| compound | symmetry | case | theory | remark | result |
|---|---|---|---|---|---|
| dissociative ionization of gas-phase Ta(SiH3)Cl4 by electron impact to give Ta(SiH3)Cl3⁺ + Cl + 2e⁻ | - | - | ωB97M-V//ωB97X-D3(BJ) | not checked against measurements | thermochemical threshold energy at 0 K 10.99 eV |
| β-Si3N4 | - | pair made of O in an interstitial position and O in an interstitial position, lowest formation energy configuration for each q | hybrid DFT (HSE06) | the supercell may bias an open shell's anisotropy; not checked against measurements | transition level above the valence band top at a hydrostatic volume change of -1.5% (-1/-2) 2.478 eV; transition level above the valence band top at a hydrostatic volume change of +1.5% (-1/-2) 2.484 eV; transition level above the valence band top at -2% biaxial strain in the (001) plane (-1/-2) 2.437 eV; transition level above the valence band top at +2% biaxial strain in the (001) plane (-1/-2) 2.461 eV; transition level above the valence band top at -1% strain under uniaxial stress along [100] in the most favourable orientation (-1/-2) 2.458 eV; transition level above the valence band top at +1% strain under uniaxial stress along [100] in the most favourable orientation (-1/-2) 2.459 eV |
| gas-phase dissociation HtBu-amd⁺ → CH3C(NH)NC(CH3)3 + tBu⁺ | - | parent molecule: N,N'-di-tert-butylacetamidine | ωB97M-V//ωB97X-D3(BJ) | not checked against measurements | dissociation energy at 0 K 2.54 eV |
| cubic Rh | Fm-3m | Al randomly substituted for Rh, concentration of 12.0 per 100 host sites | r²SCAN on PBEsol geometries | - | rough share of the projected density of states at the Fermi level (on Rh) 100 %; rough share of the projected density of states at the Fermi level (on Al) 0.0 % |
| low-k organosilicate glass (SiCOH) with a 1:1 CH3:Si ratio (Si22C22O33H66 supercell) | - | reaction Si-CH3 + HCl → Si-Cl + CH4 of one molecule with one Si-CH3 bond, attack on Si bonded to 3 O and 1 C, cleaving one typical 1.84 Å bond to C that carries 3 H and 1 Si, at 111°, 111° and 111° to that bond | r²SCAN on r²SCAN+rVV10 geometries | the same calculation in r2SCAN+rVV10 missed its lab check on reaction energies; the glass is a bond-switching model | reaction energy (from the free gas and the empty glass, with the by-product removed to the gas, negative if favourable) -1.11 eV |
| bare Ag(111) | - | ordered monolayer of the thiol C12H10S (R-SH → RS* + ½ H2, R = biphenyl-4-yl), 4.63 molecules per nm², 2 per cell | r²SCAN+rVV10 on rev-vdW-DF2 geometries | not checked against measurements; without the metal adatoms that real thiolates bind | reaction energy per molecule (from the uncoated surface and the gas, negative if favourable) -1.56 eV |
| amorphous multicomponent oxide with In, Ga and Zn cations in a mole ratio of 1:1:2 | - | O atom (bonded to 1 In, 1 Ga and 1 Zn at 1.78 to 2.10 Å), melt-quench model no. 5, without defects | LAK on r²SCAN geometries | such values missed their lab check; a learned potential made the glass; the sign means little, as η is near 1 | quadrupole coupling C_Q of ¹⁷O 3.93 MHz |
| amorphous In-Ga-Zn oxide (In:Ga:Zn = 3:1:2) | - | Zn atom (bonded to 4 O; 3.41 Å from the defect) at an O vacancy holding two H (charge +2; as one H on metal and a hydroxyl; the missing O was bonded to 2 In and 1 Ga; nearest metals In at 2.1 Å, In at 2.4 Å, Ga at 2.4 Å, Ga at 3.2 Å and Zn at 3.5 Å) | HSE06 on r²SCAN geometries | such values missed their lab check; a learned potential made the glass | quadrupole coupling C_Q of ⁶⁷Zn 27.7 MHz |
| amorphous HfO2 with 6.7 OH per nm² | - | C atom (in C8H25N4Sn; bonded to 3 H and N; one of 8 alike) of reacted Sn(NMe2)4 (turned into C8H25N4Sn (with H from the slab, on Hf and O)), coverage 0.84 per nm² | PBEsol ΔSCF on r²SCAN+rVV10 geometries | not checked against measurements; one small patch, and a learned potential made the glass; other products may be lower | core-level C 1s binding-energy shift (relative to C bonded to 3 H and N in gaseous Sn(NMe2)4) -0.63 eV |
| Al | Fm-3m | averaged over orientations, single crystal with fully diffuse surfaces | r²SCAN + a Boltzmann size-effect model | not checked against measurements | square-wire resistivity at 295 K (5 nm wide) 12.5 μΩ cm; square-wire resistivity at 295 K (10 nm wide) 7.35 μΩ cm; square-wire resistivity at 295 K (20 nm wide) 4.74 μΩ cm; square-wire resistivity at 295 K (50 nm wide) 3.14 μΩ cm |
| aqueous-phase Si–N bond breaking by HF in silicon nitride modeled by the Si(OH)3-NHSi(OH)3 cluster | - | associative pathway, 3 additional explicit waters, etchant concentration 1 mol/L | LC-ωPBE-D3(BJ)/SMD//B3LYP-D4 | this method missed its lab check | Gibbs energy of the reactant complex relative to the separated reactants (25 °C) 20.7 kJ/mol; Gibbs energy of the first transition state relative to the separated reactants (Si-F forms, 25 °C) 45.3 kJ/mol; Gibbs energy of the intermediate relative to the separated reactants (adduct, 25 °C) -12.7 kJ/mol; Gibbs energy of the second transition state relative to the separated reactants (Si-N breaks, 25 °C) -1.8 kJ/mol; Gibbs energy of the product complex relative to the separated reactants (25 °C) -36.0 kJ/mol |
| NbH adsorbed on Si-terminated NbSi2(10-12) | - | - | r²SCAN+rVV10//rev-vdW-DF2 | the same calculation in rev-vdW-DF2 missed its lab check; the surface itself rearranges | formation energy (against Nb(s) and H2(g)) -0.20 eV |
| bare W(110) | - | reaction phenol → OPh* + H* (by O-H scission), 1.13 nm² cell, gas at 10 Pa | transition-state theory on rev-vdW-DF2//r²SCAN+rVV10 | this method missed its lab check on sticking probabilities | Arrhenius activation energy of the reaction from the adsorbed state (250 °C) 0.18 eV; log10 of the rate constant of the reaction from the adsorbed state in s⁻¹ (250 °C) 11.3; log10 of the reverse rate constant in s⁻¹ (250 °C) 0.2; log10 of the reaction probability per collision (250 °C) 0.0 |
| the gas-phase dissociative ionization e⁻ + SnCl2(NHMe2) → SnCl2⁺ + HNMe2 + 2 e⁻ | - | - | B2GP-PLYP-D3(BJ)//ωB97X-D3(BJ) | not checked against measurements | thermochemical threshold energy at 0 K 11.17 eV |
| amorphous InGaZnO4 quenched at 3 K/ps | - | O atom (neighbours Ga at 1.79 Å (which has 3 O), In at 2.14 Å (5 O), In at 2.25 Å (6 O); 1.99 Å from the defect) at an O vacancy (charge +2; the missing O was bonded to 1 In and 2 Ga; nearest metals Ga at 2.2 Å, In at 2.5 Å, Ga at 2.7 Å, Ga at 3.2 Å and In at 3.7 Å) | r²SCAN with half a core hole | such values missed their lab check; a learned potential made the glass; includes a lasting rearrangement of the glass | shift of the onset of the O K-edge absorption (relative to the same atom without the defect) 0.07 eV; shift of the centroid of the O K-edge absorption (relative to the same atom without the defect) -0.47 eV |
| one Ca interstitial in organosilicate glass (SiCOH) with one CH3 per Si | - | midgap Fermi level | DD-PBE0 on r²SCAN geometries | not checked against measurements; the glass is a bond-switching model | most stable charge state 2 e |
| cubic Cu | Fm-3m | mode I cleavage on (211), interlayer spacing 0.73 Å at the cleavage plane | DFT (r2SCAN) | - | traction (at a rigid opening of 0.15 Å) 13.0 GPa; traction (at a rigid opening of 0.3 Å) 19.4 GPa; traction (at a rigid opening of 0.45 Å) 22.0 GPa; traction (at a rigid opening of 0.53 Å) 22.4 GPa; traction (at a rigid opening of 0.6 Å) 22.2 GPa; traction (at a rigid opening of 0.8 Å) 20.8 GPa |
| a single Ru adatom at a B step (with a triangular microfacet), with Zn in every third site of its edge, of Ru(0001) | - | - | transition-state theory on PBEsol | the same calculation in r2SCAN+rVV10 missed its lab check on barriers; functionals disagree on its spin; the added element's arrangement is assumed | rate per path of hopping on the terrace (25 °C) 0.033 s⁻¹; rate per path of hopping on the terrace (100 °C) 22 s⁻¹; rate per path of hopping on the terrace (250 °C) 35000 s⁻¹; rate per path of hopping on the terrace (400 °C) 2.1e+06 s⁻¹ |
| NH2* dissociation to NH* + H* over ε-TaN(10-11) with N termination | - | - | harmonic transition-state theory on optB88-vdW//rev-vdW-DF2 | the same calculation in rev-vdW-DF2 missed its lab check on barriers | log10 of the forward rate constant in s⁻¹ (200 °C) 3.6; log10 of the forward rate constant in s⁻¹ (300 °C) 5.3; log10 of the forward rate constant in s⁻¹ (400 °C) 6.5; log10 of the backward rate constant in s⁻¹ (300 °C, per site at unit coverages) -1.6 |
| cubic Si | Fd-3m | platinum replacing silicon at the Shockley partial of 30° character, Burgers vector 1/6⟨112⟩, line along ⟨110⟩, glide plane (111), core structure: glide set, with its core atoms paired along the line, one defect per 15.4 Å of line | dielectric-dependent r²SCAN hybrid on r²SCAN geometries | the same calculation in r2SCAN missed its lab check | binding energy to the dislocation (positive if they attract, charge 0) 1.10 eV |
| amorphous Al2O3 surface with an OH density of 7.2 nm⁻² | - | reaction O-H* + PH3 → O-PH2* + H2, A = 1.11 nm², P = 10 Pa | transition-state theory on optB88-vdW//r²SCAN+rVV10 | r2SCAN+rVV10 missed its lab check on sticking probabilities; one patch of a glass that a learned potential made; other bonds change too; the slab has a lower form | log10 of the reverse rate constant in s⁻¹ (250 °C) -10.1; log10 of the reaction probability per collision (250 °C) -21.8 |
| orthorhombic TiSi2 | Fddd | H atoms dispersed at random in the lattice interstices, concentration of 11.9 per 100 host sites | DFT (PBEsol) | - | density of states at the Fermi level 0.21 states/(eV atom) |
| the reaction Al(N(CH3)2)2Cl* → Al(N(CH3)2)2* + Cl* on Al-terminated RuAl(100) | - | - | RPBE//rev-vdW-DF2 | this method puts whole depositions too far uphill | reaction energy (each species adsorbed separately) 0.31 eV |
| parallel heterobilayer of SnS2 on ZrS2 with AbC AbC stacking | - | sites labeled bottom to top, uppercase for anions and lowercase for cations, strained to the same lattice parameter | rev-vdW-DF2 | not checked against measurements | computed band gap 1.0 eV |